Calculated properties

Q: What does TASK give for W_In-H complex near the a-HfO$_2$/a-In$_3$GaZn$_2$O$_8$ interface (depth in a-In$_3$GaZn$_2$O$_8$ = 3.0 Å, relative to interface 1) (remark: one site in one model; a metastable level in HSE06; the glass itself may hold the carrier; the same calculation in HSE06 missed its lab check)?
A: The (+2/+1) charge transition level above the a-In$_3$GaZn$_2$O$_8$ VBM is 1.51 eV.

Q: What does HISS give for Mg_In-H complex near the a-Al$_2$O$_3$/a-In$_3$GaZn$_2$O$_8$ interface (depth in a-In$_3$GaZn$_2$O$_8$ = 2.4 Å, relative to interface 1) (remark: one site in one model; one charge is only metastable; the same calculation in HSE06 missed its lab check)?
A: The (0/-2) charge transition level above the a-In$_3$GaZn$_2$O$_8$ VBM is 4.49 eV.